a photovoltaic cell's simulation (drift-diffusion, with HSE06's gap and AMSET on r²SCAN's bands) run on ZnGaAlAs2S (space group #31), light: 638, lifetime: 1, gap: HSE06, bands: semilocal finished: monochromatic cell efficiency η at 638 nm = 41.7 %, open-circuit voltage under 638 nm laser illumination = 1.37 V, short-circuit responsivity under a 638 nm laser = 433 mA/W, PV cell fill factor under monochromatic laser light at 638 nm = 70 %